First-principles data

compound, symmetry, system, theory, result
cubic lanthanum sesquioxide, Ia-3, Ga substitutional on La (GaLa), "the study of a defect (r2SCAN, against HSE06's band edges)", defect formation energy at mid-gap under the most favorable growth conditions 2.27 eV
Cu2HgGeTeS3, Cm, Nb substitutional on Cu (NbCu), "the study of a defect (r2SCAN, against HSE06's band edges)", defect formation energy at mid-gap under the most favorable growth conditions 2.51 eV
ZrSn2O6, P-31m, interstitial Ag, "the study of a defect (r2SCAN, against HSE06's band edges, with one trapped carrier's self-interaction removed)", defect formation energy at mid-gap under the most favorable growth conditions 2.45 eV; interstitial formation energy at mid-gap (elemental reference) 2.45 eV
Al2SnO4, Ama2, interstitial Na (Na_i), "the study of a defect (r2SCAN, against HSE06's band edges, with one trapped carrier's self-interaction removed)", defect formation energy at mid-gap under the most favorable growth conditions 0.60 eV; interstitial formation energy at mid-gap (elemental reference) -0.99 eV